With HSE06 on r2SCAN geometries, we obtain for the 24 In atoms in low-density amorphous InGaZnO4 (5.24 g/cm³) (non-defective cell, melt-quench realization 3) (remark: such values missed their lab check, which had only other elements; a learned potential made the glass) an average absolute nuclear quadrupole coupling constant C_Q of ¹¹⁵In across all sites of 238 MHz, a site-averaged magnitude of the ¹¹⁵In NMR quadrupolar coupling C_Q (15 sites with 5 O in the first coordination shell) of 257 MHz and a site-averaged magnitude of the ¹¹⁵In NMR quadrupolar coupling C_Q (7 sites with 6 O in the first coordination shell) of 187 MHz.
With B2GP-PLYP-D3(BJ)//ωB97X-D3(BJ), we obtain for gaseous GaMe2(OtBu) (name: (tert-butoxo)dimethylgallium) (remark: not checked against measurements; the ion is at best metastable) an adiabatic electron affinity EA_ad of -0.02 eV and a first VDE of the corresponding monoanion of 0.96 eV.
Calculations on the dissociation of [Ti(H2O)6]³⁺ into [Ti(OH)(H2O)5]²⁺ and H⁺ in water with PBE0-D3(BJ)/SMD//B3LYP-D4 with no outer waters and a literature proton hydration energy (remark: the same calculation in ωB97M-V/SMD missed its lab check; the method's mean absolute error on like measurements is 4.1 log units) yield a pKa value at 25 °C of -5.0.
Calculations on the aqueous oxidation of the Ge-Si bond of GeH(GeH3)2-SiH3 (a cluster model of SiGe) by H2O2 (3 further explicit waters, etchant at 1 mol/L, multistep oxidation) with ωB97M-V/SMD//B3LYP-D4 (remark: this method missed its lab check) yield an electronic energy of the entrance-channel complex relative to the separated-reactant asymptote of -26.3 kJ/mol, a ΔEel(separated reactants → TS1, Si–O formation + 2 H transfers) of 49.3 kJ/mol, an electronic energy of the intermediate relative to the separated reactants (with the bond whole) of 48.4 kJ/mol, an electronic energy of the second transition state relative to the separated reactants (Ge-O forms, Ge-Si breaks, O-O breaks and 2 H transfers) of 75.9 kJ/mol and an E_elec(PC) rel. to isolated reactants of -455.5 kJ/mol.
With DFT-HSE06, we obtain for an O vacancy with added N near the interface of amorphous SiO2 on amorphous InGaZnO4 (3.3 Å into the amorphous InGaZnO4 from interface 1) (remark: one site in one model) a total spin magnetic moment (q = 0) of 1 Bohr magnetons, a d_min of the N atom (bond to Ga, q = 0) of 1.909 Å, a net atomic charge on the N atom from IAO population analysis, charge state 0 of -0.84 e and a maximum on-site spin moment from Hirshfeld partitioning, on N, charge state 0 of 0.79 Bohr magnetons.
With DFT-r2SCAN, we obtain for an ordered alloy with Sc on 1 of 2 Ga sites in GaN (P63mc) (WZ structure, P3m1 GaScN2 cell, charge state q = 0, Sc substituted on whole (0001) planes, tension ∥ [0001], other σij = 0) a transverse strain perpendicular to the loading direction and to [2-1-10] at 1% tensile strain of -0.3 %, a transverse strain perpendicular to the loading direction and to [2-1-10] at 2.5% tensile strain of -0.7 %, a transverse strain perpendicular to the loading direction and to [2-1-10] at 5% tensile strain of -1.4 %, a transverse strain perpendicular to the loading direction and to [2-1-10] at 7.5% tensile strain of -2.0 %, a transverse strain perpendicular to the loading direction and to [2-1-10] at 10% tensile strain of -2.4 % and a transverse strain perpendicular to the loading direction and to [2-1-10] at 12.5% tensile strain of -2.8 %.
With r2SCAN+rVV10, we obtain for (Zn, Ti)-codoped w-AlN with Zn on 16.7% and Ti on 16.7% of cation sites (stress-free, one Al32Zn8Ti8N48 SQS, homogeneous ferroelectric reversal along the path through the layered-hexagonal nonpolar reference) a volume per cation at the transition state of 20.62 Å^3, a c/a (TS) of 1.295 and a calculated band-gap energy (at the transition state) of 0.45 eV.
Calculations on gaseous CH3NCHC(CH2)OH (N2 bath gas at 100 Pa, reactant at 10 Pa) with unimolecular rate theory on r2SCAN-D4//PBE0-D3(BJ) (remark: the same calculation in ωB97M-V missed its lab check on main-group rates; faster routes may be missing) yield a log k upper limit (base 10, k in s⁻¹) for total one-step unimolecular decomposition at 100 °C of -23.8, a log k upper limit (base 10, k in s⁻¹) for total one-step unimolecular decomposition at 200 °C of -14.7, a log k upper limit (base 10, k in s⁻¹) for total one-step unimolecular decomposition at 300 °C of -8.8, a log k upper limit (base 10, k in s⁻¹) for total one-step unimolecular decomposition at 400 °C of -4.7 and a lower bound on the temperature at which the total one-step unimolecular decomposition rate reaches 0.01 s⁻¹ of 485 °C.
Calculations on Ag_i in 4H-SiC (net spin moment: 1 μB for charge 0, 0 μB for charge -1, metastable defect configuration for charge -1) with DFT-HSE06 (remark: one charge is never the lowest (negative U)) yield a (−/0) level relative to the valence band maximum of 2.57 eV and a (−/0) level's depth below the conduction band minimum of 0.57 eV.
With transition-state theory on HSE06-D3(BJ)//r2SCAN+rVV10, we obtain for the reaction SiH3* + H* → SiH2* + H2(g) (elimination from an adsorbed fragment; the group's H leaves with the other site's H) at two neighbouring atoms of a step's edge (Si-SiH3 and Si-H) on otherwise H-covered Si(001)-2×1 with unrebonded SB steps (4.73 nm² cell) (remark: not checked against measurements) a log10(k/s⁻¹) at 400 °C of -6.6, a log10(k/s⁻¹) at 600 °C of -2.1, a log10(k/s⁻¹) at 800 °C of 0.8 and a log10(k/s⁻¹) at 1000 °C of 2.7.
With ωB97M-V//r2SCAN+rVV10, we obtain for trifluoroacetylacetone (enol) adsorbed on fluorinated monoclinic HfO2(-111), with 18.3 F per nm² (coverage 0.76 × 10¹⁴ cm⁻², molecular state) (remark: not checked against measurements; the surface is metastable, as it has a lower form; a bond of the surface opens) an Ead (negative values indicate attraction to the surface) of -1.35 eV.
Calculations on the aqueous conversion of [VO(C6H5O2)(OH)2] (tetrahedral, singlet, ligand bound by 1 phenolic O, protonated at phenolic O) to [VO(C6H4O2)(OH)(H2O)2] (octahedral, singlet, ligand bound by 2 phenolic O) (balanced by liquid water; ligand, in any protonation state: catecholate) with PBE0-D3(BJ)/SMD//B3LYP-D4 with no outer waters (remark: not checked against measurements) yield a standard ΔG at 25 °C of 27.7 kJ/mol.
Calculations on a free-standing (01-11) film of 6 cation layers cut from hexagonal (P-3m1) La2O3 (indices based on a 3.9 × 3.9 × 6.1 Å unit cell, 2×1 supercell, coverage of 3 H2O per 55 Å² on each side) with r2SCAN+rVV10 (remark: not checked against measurements; sensitive to the arrangement of H; the k-mesh can miss a band edge) yield an electron affinity (EA) based on the bulk conduction band edge, averaged over the top and bottom surfaces of 1.26 eV.
With r2SCAN+rVV10, we obtain for WF6(ads) on β-Si3N4(0001), surface termination 6.0 NH2/nm² + 6.0 NH/nm² (coverage 0.67 × 10¹⁴ cm⁻², molecular state) an energy cost of deforming the surface to its adsorbed geometry of 0.55 eV, an energy cost of distorting the adsorbate from its free geometry to its adsorbed geometry of 1.32 eV, a ΔE_int of the deformed adsorbate and slab of -2.91 eV and a nonlocal vdW term of the adsorption energy of -0.35 eV.
Calculations on the aqueous reaction Si(CH3)3(NHSi(OH)3) + H3PO4 → Si(CH3)3(NH2) + Si(OH)3(OP(O)(OH)2) (undissociated molecules at 1 mol/L in pure water, no explicit solvent) with PBE0-D3(BJ)/SMD//B3LYP-D4 (remark: checked against only a few measurements) yield a Gibbs free energy change for the reaction at 25 °C of -25.1 kJ/mol.
With DFT-r2SCAN, we obtain for an In atom (bonded to 5 O; 3.27 Å from the defect) at interstitial H (charge -1; as a hydroxyl; nearest metals Zn at 2.2 Å, Zn at 2.4 Å, Zn at 2.4 Å, In at 2.6 Å and Zn at 2.7 Å) in amorphous oxide of In and Zn in the atomic ratio 1:3 (remark: not checked against measurements; a learned potential made the glass; it may ionize in a larger cell; metals trap two of the electrons, and in HSE06 such forms are almost never as stable as charge +1; includes a lasting rearrangement of the glass; without the cell's charged background, about 0.2 eV higher per unit of positive charge; with the core hole its sign may differ) a ΔEB(In 1s, initial state) with respect to the pristine-film In average of 0.11 eV and a defect-induced initial-state shift in the In 1s binding energy of the same atom of -0.07 eV.